First-principles data

compound, space group, case, method, remark, result
W6Ag, Fmmm, "+1.6% biaxial strain in (100), no Poisson relaxation", PBE, doubtful, strain energy per atom 13.80 meV atom⁻¹
AlAsO4, I-4, (001)-plane biaxial strain: -0.8%, MACE-MPA-0+D3(BJ) (machine-learned potential), -, strain energy per atom 0.184 meV atom⁻¹; average in-plane stress (σ_xx + σ_yy)/2 (tensile > 0) -0.218 GPa
Cu2GaInSe4, I-4, "+2.4% biaxial strain in (001), no Poisson relaxation", PBE, doubtful: it includes the strain energy of another functional's geometry, strain energy per atom -16.67 meV atom⁻¹
SnSeTe, -, "nanosheet, biaxial in-plane strain ε = +2.4%", LDA, doubtful, strain energy per atom 10.42 meV atom⁻¹
Mo2S3Se, R3m, (0001)-plane biaxial strain: -2%, MACE-MPA-0+D3(BJ) (machine-learned potential), -, strain energy per atom 15.76 meV atom⁻¹; average in-plane stress (σ_xx + σ_yy)/2 (tensile > 0) -7.200 GPa
La4MnFe3Si4, P-4m2, (110)-plane biaxial strain: +4.5%, MACE-MPA-0 (machine-learned potential), -, strain energy per atom 24.73 meV atom⁻¹; average in-plane stress (σ_xx + σ_yy)/2 (tensile > 0) 4.031 GPa
GeSSe, P3m1, +0.5% uniaxial strain along [1-100], PBE+D3(BJ), -, strain energy per atom 0.195 meV atom⁻¹; uniaxial stress σ (positive in tension) 0.609 GPa
CuInGeSe4, I-4, +1% biaxial strain in the (001) plane, AM05, -, strain energy per atom 0.589 meV atom⁻¹; average in-plane stress (σ_xx + σ_yy)/2 (tensile > 0) 0.374 GPa
high quartz (SiO2), -, "ε_[1-100] = +1.5%, uniaxial", non-SCC DFTB (tight binding), -, strain energy per atom 1.137 meV atom⁻¹; uniaxial stress σ (positive in tension) 1.895 GPa
MgTe, Fm-3m, "+1.5% biaxial strain in the (001) plane, other dimensions held", WC, -, strain energy per atom 4.154 meV atom⁻¹; average in-plane stress (σ_xx + σ_yy)/2 (tensile > 0) 1.698 GPa
Li2MnF6, P-31c, "+4.5% uniaxial strain along [0001], other dimensions held", MACE-MPA-0 (machine-learned potential), -, strain energy per atom 4.177 meV atom⁻¹; uniaxial stress σ (positive in tension) 2.491 GPa
pyrochlore Cd2Ta2O7, -, "+3% strain along [110], no Poisson relaxation", MACE-MPA-0 (machine-learned potential), -, strain energy per atom 9.750 meV atom⁻¹; uniaxial stress σ (positive in tension) 7.599 GPa